## InGaZnO4 with an amorphous structure, Zn atom (neighbours O at 1.91, 1.98 and 2.01 Å; H at 1.74 Å; nearest metal Ga at 2.91 Å; 1.74 Å from the defect) at an O vacancy holding two H (charge +2; as one H on metal and a hydroxyl; the missing O was bonded to 2 In, 1 Ga and 1 Zn; nearest metals In at 2.0 Å, Zn at 2.1 Å, Ga at 2.3 Å, In at 2.8 Å and Zn at 3.2 Å)
DFT-r2SCAN results
remark: such values missed their lab check; a learned potential made the glass; the sign means little, as η is near 1
quadrupole coupling C_Q of ⁶⁷Zn: -17.4 MHz
field-gradient asymmetry η: 0.92